BaSi6N8 (Imm2)
functional: hybrid DFT (HSE06)
theoretical bandgap energy: 4.52 eV

YGaSn (I4_1md)
functional: DFT (r2SCAN)
ε_2^inter(0.5 eV): 65
ε_2^inter(0.75 eV): 49
ε_2^inter(1 eV): 31
ε_2^inter(1.25 eV): 27
ε_2^inter(1.5 eV): 26
ε_2^inter(2 eV): 17

Sr2FeO4 (I4/mmm)
functional: r2SCAN+U
fractional change in magnetic moment per fractional change in volume: 0.22
bulk modulus B: 126 GPa

Y4Pt3Cu (Pm)
functional: DFT (r2SCAN)
bulk resistivity times mean free path along the axis where the product is largest: 27.2 ×10⁻¹⁶ Ω m²

C20H16Cl2O4S2 (P-1)
functional: r2SCAN+rVV10
sulfur electric field gradient (V_zz): 0.79 ×10²¹ V/m²
S-site field-gradient asymmetry parameter: 0.89
S quadrupolar coupling magnitude: 1.33 MHz
highest pure quadrupole resonance frequency of sulfur: 0.750 MHz
chlorine electric field gradient (V_zz): 34.8 ×10²¹ V/m²
Cl-site field-gradient asymmetry parameter: 0.12

Ni6ZnAl (P4/mmm)
functional: DFT (r2SCAN)
bulk resistivity times mean free path along the axis where the product is largest: 10.4 ×10⁻¹⁶ Ω m²
current spin polarisation P: 4 %

Mn2SnS4 (P2/m)
functional: DFT (r2SCAN)
Sn magnetic moment: -0.04 Bohr magnetons

TiNbMo6 (Amm2)
functional: DFT (r2SCAN)
Nb quadrupolar coupling magnitude: 5.25 MHz
highest pure quadrupole resonance frequency of niobium: 0.864 MHz

Mg4Pd2Cu (R-3m)
functional: DFT (r2SCAN)
bulk modulus: 75 GPa

LiCaYBr6 (P-31c)
functional: r2SCAN+rVV10
electron eff. mass (ab plane): 1.4 mₑ
effective mass of electrons along the crystallographic c axis: 2.8 mₑ

AgGe2AsSe6 (C2/c)
functional: r2SCAN+rVV10
Ag 4d orbital occupancy per atom: 9.8
occupied Ag 4d band centre relative to the VBM: -3.59 eV
Ge 4s orbital occupancy per atom: 1.3
occupied Ge 4s band centre relative to the VBM: -9.73 eV
Ge 4p orbital occupancy per atom: 2.2
As 4s orbital occupancy per atom: 1.9

RbMn2Cl5 (Cmcm)
functional: r2SCAN+U+rVV10
convex hull distance ΔE_hull: 37 meV per atom
density ρ: 3.13 g/cc